Formula, Space group, Case, Method, Remark, top zone-centre optical mode [cm⁻¹]
antifluorite Na2S, Fm-3m, -0.8% biaxial strain in the (001) plane, LDA, without LO-TO splitting, 226
CoNi7Al8, Pmmm, -, MACE-MPA-0 (machine-learned potential), without LO-TO splitting, 354
HfFe2, "Fd-3m, No. 227", -, PBEsol, without LO-TO splitting, 364
Sc8O8STe3, "P4/mmm, No. 123", -, MACE-MPA-0 (machine-learned potential), without LO-TO splitting, 543
Al2NP, "P3m1, No. 156", "biaxial ε∥ = -1.5%, (10-10) plane", PBE, without LO-TO splitting, 651
tungsten tetraboride, "Immm, No. 71", "biaxial ε∥ = -1.5%, (001) plane", MACE-MPA-0 (machine-learned potential), without LO-TO splitting, 802
BaSrZr2O6, "Fm-3m, No. 225", -, r2SCAN, without LO-TO splitting, 828
Zr3Si5C8, "P3m1, No. 156", -, PBE, without LO-TO splitting, 859